Q: What does SCAN give for BaAl2SnO6 (No. 123)?
A: The calculated band gap is 0.0 eV.

Q: What does r2SCAN+SOC give for Hf2TiRu (No. 123)?
A: The density of states N(E) averaged over approximately E_F ± 0.2 eV is 1.170 states/eV per atom.

Q: What does r2SCAN0 give for C5OsSe5 (No. 15)?
A: The calculated band gap is 2.5 eV.

Task: estimate the DFT-r2SCAN result for U4Ir4TlIn (No. 83) (under biaxial strain of +1.5% in the (001) plane).
Answer: magnetic moment per atom 0.8 μB/atom

Task: estimate the DFT-r2SCAN result for CaMgSb2 (No. 139).
Answer: E_form -0.8 eV per atom

Q: What does BEEF-vdW give for In2AsP (P4/mmm) (+1.5% shear strain between [001] and [110]) (remark: doubtful)?
A: The Fermi-surface average of v_F is 6.070 10⁵ m/s.

Q: What does PET-OMat-S (machine-learned potential) give for CsSbN2 (Fd-3m)?
A: The compression modulus is 66 GPa.

Task: estimate the r2SCAN+rVV10 result for Al4GaN4As (No. 119).
Answer: volume per atom 12 Å³/atom

Task: estimate the GAM result for AgHg2InSe4 (No. 1).
Answer: E_form -0.2 eV per atom

Task: estimate the DFT-PBEsol result for La3TiAl2O9 (No. 164) (at 12 GPa).
Answer: density of states N(E) averaged over approximately E_F ± 0.4 eV 0.320 states/eV per atom, spin polarization P close to the Fermi level 41.53 % and maximum atom-resolved spin moment 0.483 μB

Task: estimate the GLLB-SC result for Ba3SSe2 (Immm).
Answer: harmonic average of the effective mass of holes over crystal directions 0.617 m_e

Task: estimate the DFT-PBEsol result for YRu2Cd3 (No. 191) (remark: without LO-TO splitting).
Answer: maximum zone-center phonon frequency (no LO-TO splitting) 270 cm-1

Task: estimate the DFT-r2SCAN result for Ru2CoSi (No. 216).
Answer: volume per atom 13 Å³/atom

Task: estimate the MACE-MPA-0 (machine-learned potential) result for AgAu3In4O8 (No. 166).
Answer: E_form -1.1 eV per atom

Task: estimate the SevenNet-0 (machine-learned potential) result for In2AlP3 (No. 8).
Answer: E_form -0.3 eV per atom

Task: estimate the DFT-PBEsol result for In4NP3 (No. 156).
Answer: volume per atom 23 Å³/atom

Q: What does ωB97X give for K2MoOCl5 (potassium oxopentachloromolybdate(V)) (No. 107)?
A: The maximum atom-resolved spin moment is 0.920 μB.

Task: estimate the SG4 result for Cr3FeCo4 (P21/m).
Answer: density of states N(E) averaged over approximately E_F ± 0.4 eV 1.087 states/eV per atom

Q: What does r2SCANh give for CsH3Cd2S2O10 (No. 12) (at the lattice parameters of CsH3Cu2S2O10)?
A: The calculated band gap is 4.9 eV.

Task: estimate the DFT (LDA) result for EuGe2-type barium disilicide (+1.5% biaxial strain in (11-20), no Poisson relaxation).
Answer: density of states N(E) averaged over approximately E_F ± 0.2 eV 0.318 states/eV per atom and Fermi-surface average of v_F 5.540 10⁵ m/s

Q: What does DFT-HSE06 give for VSiC2 (No. 160)?
A: The calculated band gap is 0.0 eV.

Q: What does DFT-r2SCAN give for Cs3In3As2 (R-3m)?
A: The volume per atom is 35 Å³/atom.

Q: What does PBEsol+DMFT give for Zr4NiGa (No. 124) (at 6 GPa)?
A: The largest screened d-shell local moment in the paramagnetic phase is 0.031 μB, the maximum short-time (τ = 0) d-shell moment is 1.039 μB and the mass enhancement m*/m is 1.017.

Task: estimate the GFN1-xTB (tight binding) result for TaNb6 (I4/mmm).
Answer: C44 47.66 GPa, VRH Poisson's ratio 0.330, longitudinal wave velocity of the polycrystalline aggregate 4.222 km s⁻¹, isotropic aggregate V_S 2.125 km s⁻¹ and Debye temperature (elastic) 266.8 K

Task: estimate the DFT-r2SCAN result for ordered AlP0.875As0.125 (No. 42).
Answer: electron effective mass 0.32 m_e

Q: What does SevenNet-l3i5 (machine-learned potential) give for Fe4IrCoSi2 (No. 115)?
A: The lowest zone-centre optic mode frequency (negative when imaginary) is 77.17 cm-1.

Task: estimate the rev-vdW-DF2 result for Sb3AsS3 (No. 166) (+1.5% biaxial strain in (0001), no Poisson relaxation).
Answer: density of states N(E) averaged over approximately E_F ± 0.4 eV 0.118 states/eV per atom, energy relative to the unstrained structure 4.200 meV/atom and avg. in-plane stress (+ = tension) 1.786 GPa

Task: estimate the DFT-r2SCAN result for CsTiSe2 (No. 15) (under biaxial strain of -1% in the (100) plane).
Answer: volume per atom 36 Å³/atom

Q: What does DFT (LDA) give for Pt4Se7Te (P3m1) (remark: doubtful: it relaxed to a cell whose proportions differ from the given one's by over 8%)?
A: The E_form is -0.4 eV per atom.

Q: What does PBEsol+DMFT give for Fe2Pd3Ni3 (Pmmm) (-3% biaxial strain in the (001) plane)?
A: The largest screened d-shell local moment in the paramagnetic phase is 2.762 μB and the maximum short-time (τ = 0) d-shell moment is 2.916 μB.

Q: What does SevenNet-0 (machine-learned potential) give for Ir3RuO8 (No. 148)?
A: The E_form is -0.8 eV per atom.

Q: What does PET-OMAD-S (machine-learned potential) give for Hf6C (P-31m) (remark: without LO-TO splitting)?
A: The maximum zone-center phonon frequency (no LO-TO splitting) is 576 cm-1.